{"formula": "Cd2ZnSeTe2", "sg": "I-4m2", "case": "neutral antisite tellurium on the selenium sublattice (TeSe), 30-atom supercell, elemental reference states", "xc": "DFT-r2SCAN", "formation energy [eV]": 0.41}
{"formula": "VNbMo2O10", "sg": "P4mm", "case": "neutral vacant oxygen site (Va_O) (next to 1 Nb), 28-atom supercell, elemental reference states", "xc": "DFT-HSE06", "remark": "doubtful: it includes the strain energy of another functional's geometry", "formation energy [eV]": 5.12}
{"formula": "RuCoAl2", "sg": "Pmm2", "case": "neutral carbon interstitial (C_i), 24-atom supercell, elemental reference states", "xc": "DFT-r2SCAN", "formation energy [eV]": 1.94}
{"formula": "TaVAl", "sg": "Imma", "case": "neutral antisite vanadium on the tantalum sublattice, 36-atom supercell, elemental reference states", "xc": "r2SCAN+SOC", "remark": "doubtful: it includes the strain energy of another functional's geometry", "formation energy [eV]": 0.84}